DFT results

When an O atom (bonded to 1 Si at 1.62 Å and 1 Hf at 1.98 Å with an angle of 139°; bonded to the added Hf; 2.4 Å into the amorphous SiO2 from the interface) at interstitial Hf (charge 0; 1.1 Å into the amorphous SiO2 from the interface) in a stack of (001)-oriented monoclinic HfO2 on amorphous SiO2 is calculated with PBEsol ΔSCF on HSE06 geometries (remark: atoms' shifts narrowly missed their lab check; one small model of the interface; includes a wider rearrangement of the stack; atoms move off their sites), the change in the same atom's O 1s binding energy on introducing the defect is -1.44 eV, the O 1s chemical shift due to initial-state effects, relative to the same atom in the defect-free system is -0.66 eV and the final-state contribution to the O 1s core-level shift relative to the same atom without the defect is -0.78 eV.
When the Si-transfer step from adsorbed SiOH to the Mo(111) surface, SiOH* → OH* + Si* is calculated with optB88-vdW//rev-vdW-DF2 (remark: not checked against measurements), the reaction energy at infinite separation of the adsorbed species is -0.48 eV.
When the reaction N-H* + MoCl5 → N-MoCl4* + HCl at a full inhibitor layer of acetic acid (bound by AcOH + NH2* → C2H3O2* + NH3; 4.3 per nm²) on NH2/NH-terminated amorphous Si3N4 (4.3 NH2/nm², 4.3 NH/nm²) (1.16 nm² of surface per supercell) is calculated with HSE06-D3(BJ)//r2SCAN+rVV10 (remark: not checked against measurements; its edge-sharing tetrahedra may be unusually reactive; one patch of a glass that a learned potential made; the by-product is still bonded; the slab has a lower form), the energy of the intermediate complex still containing the by-product with respect to the isolated reactants is -1.03 eV.
When AlCl3 on AlN(0001), top Al atoms three-quarters NH2-terminated and one-quarter NH3-terminated (undissociated, 1.00 molecules/nm²) is calculated with RPBE-D3//r2SCAN+rVV10 (remark: not checked against measurements; the slab has an unscreened polarization field; counts from the monomer, though the vapour can be largely dimers), the ΔE_ads (negative means binding) is -2.19 eV.